Simulation summary

| formula | symmetry | system | method | remark | theoretical bandgap energy [eV] | lab value |
|---|---|---|---|---|---|---|
| C3H5N9 | P-1, No. 2 | biaxial ε∥ = +3%, (001) plane | HSEsol | - | 4.61 | - |
| Ga1 Hf4 Mn1 | P4/mcc, No. 124 | - | HSE06 hybrid DFT | - | 0.00 | - |
| Hf1 Se2 Sn1 Te2 | Cm, No. 8 | - | HSE06+D3(BJ) | - | 0.00 | - |
| Ru1 Ta1 W2 | Fm-3m, No. 225 | - | PBEsol+DMFT | - | 0.00 | - |
| ZnPb4S3Se2 | I4/mmm | - | HSE06 hybrid DFT | - | 1.47 | - |
| RbKTiCl6 | I-4 | on the lattice of RbKZrCl6 | RS-DDH+SOC | - | 5.01 | - |
| Au1 Sn2 Sr1 | Cmcm, No. 63 | - | DFT-LDA | - | 0.00 | - |
| Mg2 O4 Sn1 Zn1 | P2/m, No. 10 | under 16 GPa | HSE06 hybrid DFT | - | 0.64 | - |
| Ba3LiMg4 | P4/mmm | - | HSE06 hybrid DFT | - | 0.00 | - |
| Nb1 O10 V3 | P1, No. 1 | - | HSE06 hybrid DFT | - | 3.40 | - |
| minium (Pb3O4) | - | -2.4% axial strain in the [110] direction | HSE06 hybrid DFT | - | 2.03 | unstrained Pb3O4 (red lead, P42/mbc): band gap = 2.25 eV |
| In1 Mn1 Pt1 Ti1 | F-43m, No. 216 | - | rSCAN | doubtful | 0.00 | - |
| C2H8N2 | P21/c, No. 14 | under 4 GPa | DSH | - | 8.24 | - |
| A15 Nb3Si | - | +1.6% axial strain in the [001] direction | sX-LDA | - | 0.00 | unstrained Nb3Si (A15, Pm-3n): band gap = 0 eV (a metal, no gap) |
| ordered Ta0.5Nb0.5As | Imm2, No. 44 | biaxial ε∥ = +1.2%, (001) plane | vdW-DF2 | - | 0.00 | - |
| C1 N1 O2 Ta4 | P4/mmm, No. 123 | - | r2SCAN meta-GGA | - | 0.00 | - |